Within r2SCANh, Ba3Fe2RhO9 (space group P63mc) is found to have a largest local moment of 3.81 μB, a net magnetization of 0.00 T and an energy of the lowest non-ferromagnetic order relative to the ferromagnetic state of -3 meV per magnetic atom.

AlV(OH)6 (space group P1) was studied in r2SCAN+U+rVV10 (remark: the magnetic order is undecided), where its largest local moment equals 1.55 μB, its net magnetization equals 0.24 T and its energy of the lowest non-ferromagnetic order relative to the ferromagnetic state equals 0.0 meV per magnetic atom.

BaFe2N2 (space group I4/mmm) was studied in DFT-r2SCAN, where its largest local moment equals 2.61 μB, its net magnetization equals 0.00 T, its magnitude of the spin polarisation P at the Fermi energy equals 0.0 % and its energy of the lowest non-ferromagnetic order relative to the ferromagnetic state equals -390 meV per magnetic atom.

CaYbAs (space group I4/mmm) was studied in DFT-r2SCAN, where its largest local moment equals 0.06 μB, its net magnetization equals 0.01 T, its magnitude of the spin polarisation P at the Fermi energy equals 68 % and its energy of the lowest non-ferromagnetic order relative to the ferromagnetic state equals 0.0 meV per magnetic atom.

Within DFT-r2SCAN, NaCuFe2Se3S (space group Cm) is found to have a largest local moment of 3.36 μB, a net magnetization of 0.00 T and an energy of the lowest non-ferromagnetic order relative to the ferromagnetic state of -407 meV per magnetic atom.

Within DFT-PBE, UBe2Ge2 (space group I4/mmm) is found to have a largest local moment of 1.98 μB, a net magnetization of 0.34 T, a magnitude of the spin polarisation P at the Fermi energy of 70 % and an energy of the lowest non-ferromagnetic order relative to the ferromagnetic state of 10 meV per magnetic atom.

Cs2CrCl4F2 (space group C2/m) was studied in r2SCAN+U+rVV10 (remark: the magnetic order is undecided), where its largest local moment equals 1.66 μB, its net magnetization equals 0.00 T and its energy of the lowest non-ferromagnetic order relative to the ferromagnetic state equals -1 meV per magnetic atom.

Hf2MnIn (space group Fm-3m) was studied in DFT-r2SCAN, where its largest local moment equals 3.91 μB, its net magnetization equals 0.00 T, its magnitude of the spin polarisation P at the Fermi energy equals 0.0 % and its energy of the lowest non-ferromagnetic order relative to the ferromagnetic state equals -40 meV per magnetic atom.